Computed values

At the r2SCAN level, a nitrogen interstitial neighboring boron substituting for gallium in wurtzite GaN in P63mc (charge +1, Cs symmetry, local vibrational mode: the 7th highest of 8, shared by the defect's B and N, in a phonon gap) shows a fractional contribution of the defect's nitrogen atom to the kinetic energy of the mode of 0.44, a fractional contribution of the defect's boron atom to the kinetic energy of the mode of 0.13, a fraction of the mode's kinetic energy on one N atom 1.65 Å from the defect B atom of 0.11, a fraction of the mode's kinetic energy on one N atom 1.60 Å from the defect B atom of 0.04, a fraction of the mode's kinetic energy on one N atom 1.61 Å from the defect B atom of 0.04 and a fractional contribution to the kinetic energy of the mode from one nitrogen atom located 1.27 Å from the defect nitrogen of 0.03.